DFT results

formula, symmetry, measured, method, result
monoclinic Ag-Cu-Au compound Ag5CuAu, "P2/m, No. 10", -, DFT-PBEsol, density 11.90 g/cm³; mean distance to the nearest neighbour 2.753 Å; lattice constant c 16.25 Å; β of the conventional cell 96.46 °; mean distance from Cu to its 12 nearest neighbours 2.777 Å; mean distance from Au to its 12 nearest neighbours 2.796 Å
orthorhombic Nb-Ta-W compound NbTa6W2, "Immm, No. 71", -, DFT (r2SCAN), density 16.26 g/cm³; mean distance to the nearest neighbour 2.796 Å; lattice constant a 3.255 Å; lattice constant b 9.837 Å; lattice constant c 9.863 Å; mean distance from W to its 8 nearest neighbours 2.793 Å
orthorhombic ordered BaTa2.5Nb1.5O6, "Fmmm, No. 69", -, DFT (r2SCAN), density 9.545 g/cm³; mean distance to the nearest neighbour 2.161 Å; lattice constant a 8.352 Å; lattice constant b 8.377 Å; lattice constant c 16.41 Å; mean distance from Nb to its 4 nearest neighbours 2.116 Å
Sc10SnSiSe8, P4/m, -, DFT (r2SCAN), density 4.845 g/cm³; mean distance to the nearest neighbour 2.703 Å; lattice constant a 8.747 Å; lattice constant c 5.502 Å; mean distance from Sn to its 6 nearest neighbours 2.802 Å; mean distance from Si to its 6 nearest neighbours 2.654 Å
rhombohedral copper platinum cobalt oxide CuPt3Co4O8, "R-3m, No. 166", -, DFT (r2SCAN), density 10.36 g/cm³; mean distance to the nearest neighbour 1.916 Å; lattice constant a 5.624 Å; lattice constant c 17.78 Å; mean distance from Pt to its 2 nearest neighbours 1.995 Å; mean distance from Cu to its 2 nearest neighbours 1.959 Å
Ga8SiGe3O4, C2, -, DFT (r2SCAN), density 5.324 g/cm³; mean distance to the nearest neighbour 2.155 Å; lattice constant a 7.155 Å; lattice constant b 10.58 Å; lattice constant c 7.152 Å; β of the conventional cell 90.14 °
cubic ordered MgZn0.25Cd0.75LaIn, "P-43m, No. 215", -, DFT (r2SCAN), density 6.112 g/cm³; mean distance to the nearest neighbour 3.193 Å; lattice constant a 7.438 Å; mean distance from Zn to its 8 nearest neighbours 3.179 Å; mean distance from Cd to its 8 nearest neighbours 3.235 Å
tetragonal ordered MnAlSi0.25Ge0.75, "I4mm, No. 107", -, DFT-PBEsol, density 5.597 g/cm³; mean distance to the nearest neighbour 2.468 Å; lattice constant a 5.427 Å; lattice constant c 11.56 Å; mean distance from Ge to its 9 nearest neighbours 2.591 Å; mean distance from Si to its 9 nearest neighbours 2.568 Å
orthorhombic ordered Ta0.5Nb2.5W2Mo2, "Amm2, No. 38", -, DFT (r2SCAN), density 12.61 g/cm³; mean distance to the nearest neighbour 2.730 Å; lattice constant a 3.205 Å; lattice constant b 4.568 Å; lattice constant c 31.76 Å; mean distance from Ta to its 8 nearest neighbours 2.816 Å
monoclinic ordered BiPTe0.75S0.25, "Pm, No. 6", -, DFT-PBEsol, density 7.389 g/cm³; mean distance to the nearest neighbour 2.689 Å; lattice constant a 8.068 Å; lattice constant b 3.850 Å; lattice constant c 9.945 Å; β of the conventional cell 90.44 °
monoclinic Pd-Ag-Au compound Pd16AgAu, "C2/m, No. 12", -, DFT (r2SCAN), density 12.16 g/cm³; mean distance to the nearest neighbour 2.764 Å; lattice constant a 9.222 Å; lattice constant b 8.332 Å; lattice constant c 7.897 Å; β of the conventional cell 115.4 °
triclinic PtNi2Te3SeS2, "P1, No. 1", -, r2SCAN+rVV10, density 7.737 g/cm³; mean distance to the nearest neighbour 2.426 Å; lattice constant a 6.231 Å; lattice constant b 6.233 Å; lattice constant c 6.270 Å; mean distance from Se to its 3 nearest neighbours 2.497 Å
monoclinic Hf-Zn-In compound Hf4Zn2In5, "P2/m, No. 10", -, DFT (r2SCAN), density 10.52 g/cm³; mean distance to the nearest neighbour 2.799 Å; lattice constant a 7.495 Å; lattice constant b 3.148 Å; lattice constant c 9.526 Å; β of the conventional cell 94.81 °
monoclinic Pb6Sn6S8Te3Se, "Cm, No. 8", -, DFT-PBEsol, density 6.945 g/cm³; mean distance to the nearest neighbour 2.922 Å; lattice constant a 41.96 Å; lattice constant b 4.227 Å; lattice constant c 7.320 Å; β of the conventional cell 99.98 °
monoclinic Ca-Cu-Ni compound Ca8Cu3Ni, "Pm, No. 6", -, DFT (r2SCAN), density 2.613 g/cm³; mean distance to the nearest neighbour 2.797 Å; lattice constant a 6.060 Å; lattice constant b 4.121 Å; lattice constant c 14.50 Å; β of the conventional cell 90.05 °
orthorhombic titanium vanadium oxide TiV3O8, "Immm, No. 71", -, DFT (r2SCAN), density 4.570 g/cm³; mean distance to the nearest neighbour 1.915 Å; lattice constant a 5.757 Å; lattice constant b 6.427 Å; lattice constant c 6.455 Å; mean distance from V to its 6 nearest neighbours 1.923 Å
monoclinic TaCl3Br, "C2/m, No. 12", -, HSE06+D3, density 4.484 g/cm³; mean distance to the nearest neighbour 2.394 Å; lattice constant a 12.53 Å; lattice constant b 6.858 Å; β of the conventional cell 130.6 °; mean distance from Ta to its 6 nearest neighbours 2.458 Å
monoclinic aluminum gallium selenide Al5GaSe6, "Cm, No. 8", -, r2SCAN+D3(BJ), density 3.767 g/cm³; mean distance to the nearest neighbour 2.441 Å; lattice constant a 6.507 Å; lattice constant b 11.27 Å; lattice constant c 8.439 Å; β of the conventional cell 104.9 °
triclinic ordered MgHf0.5Ti0.5PN, "P-1, No. 2", -, DFT (r2SCAN), density 5.112 g/cm³; mean distance to the nearest neighbour 2.303 Å; mean distance from N to its 6 nearest neighbours 2.482 Å; mean distance from P to its 6 nearest neighbours 2.459 Å
monoclinic InGa4BAs6, "Pm, No. 6", -, DFT (r2SCAN), density 5.363 g/cm³; mean distance to the nearest neighbour 2.343 Å; lattice constant a 6.876 Å; lattice constant b 3.958 Å; lattice constant c 9.716 Å; β of the conventional cell 90.13 °
orthorhombic Fe-Co-Pd-Pt compound FeCo4Pd3Pt2, "Pmmm, No. 47", -, DFT-PBEsol, density 12.91 g/cm³; mean distance to the nearest neighbour 2.614 Å; lattice constant a 2.644 Å; lattice constant b 3.678 Å; lattice constant c 13.24 Å; mean distance from Pt to its 12 nearest neighbours 2.624 Å
monoclinic ordered WSe1.75S0.25, "Cm, No. 8", -, r2SCAN+D3(BJ), density 9.032 g/cm³; mean distance to the nearest neighbour 2.498 Å; lattice constant a 26.63 Å; lattice constant b 3.283 Å; lattice constant c 5.684 Å; β of the conventional cell 102.3 °
orthorhombic Zr2SbO2, "Fmmm, No. 69", -, DFT (r2SCAN), density 7.060 g/cm³; mean distance to the nearest neighbour 2.375 Å; mean distance from Sb to its 22 nearest neighbours 3.421 Å
Li2MgZrS4, P2/m, -, DFT-PBEsol, density 3.083 g/cm³; mean distance to the nearest neighbour 2.560 Å; lattice constant a 6.313 Å; lattice constant b 3.664 Å; lattice constant c 6.350 Å; β of the conventional cell 109.1 °
triclinic zinc hafnium tin oxide Zn4HfSn3O12, "P-1, No. 2", -, DFT (r2SCAN), density 7.392 g/cm³; mean distance to the nearest neighbour 2.019 Å; lattice constant a 5.305 Å; lattice constant b 5.349 Å; lattice constant c 7.821 Å; mean distance from Hf to its 6 nearest neighbours 2.077 Å
orthorhombic ordered Mo0.75W0.25Pt2, "Immm, No. 71", -, DFT (r2SCAN), density 18.29 g/cm³; mean distance to the nearest neighbour 2.607 Å; lattice constant a 4.463 Å; lattice constant b 7.727 Å; lattice constant c 10.70 Å; mean distance from Mo to its 14 nearest neighbours 2.870 Å
monoclinic ordered Co3Al1.5Ga2.5, "Pm, No. 6", -, DFT (r2SCAN), density 7.325 g/cm³; mean distance to the nearest neighbour 2.401 Å; lattice constant a 6.805 Å; lattice constant b 4.001 Å; lattice constant c 6.935 Å; β of the conventional cell 109.9 °
monoclinic aluminum tantalum oxide AlTaO4, "P21, No. 4", "AlTaO4 (alumotantite, Pbcn): density = 7.47 g/cm³", DFT (r2SCAN), density 7.659 g/cm³; mean distance to the nearest neighbour 1.904 Å; lattice constant a 4.903 Å; lattice constant b 4.728 Å; lattice constant c 5.123 Å; β of the conventional cell 96.89 °
tetragonal Cs2RuCl4Br2, "I4/mmm, No. 139", -, DFT-PBEsol, density 4.103 g/cm³; mean distance to the nearest neighbour 2.644 Å; lattice constant a 7.373 Å; lattice constant c 9.952 Å; mean distance from Cs to its 12 nearest neighbours 3.639 Å
monoclinic Li-Mg-Rh-Zn compound LiMg3Rh4Zn4, "Cm, No. 8", -, DFT (r2SCAN), density 7.330 g/cm³; mean distance to the nearest neighbour 2.618 Å; lattice constant a 6.125 Å; lattice constant b 8.461 Å; lattice constant c 6.758 Å; β of the conventional cell 103.1 °
TaV4Ni, Cmmm, -, DFT (r2SCAN), density 9.015 g/cm³; mean distance to the nearest neighbour 2.518 Å; lattice constant a 4.341 Å; lattice constant b 12.40 Å; lattice constant c 3.035 Å; mean distance from V to its 8 nearest neighbours 2.595 Å
orthorhombic LaScPtNiZn4, "Amm2, No. 38", -, DFT (r2SCAN), density 8.132 g/cm³; mean distance to the nearest neighbour 2.540 Å; lattice constant a 7.556 Å; lattice constant b 3.932 Å; lattice constant c 9.611 Å; mean distance from La to its nearest neighbour 2.723 Å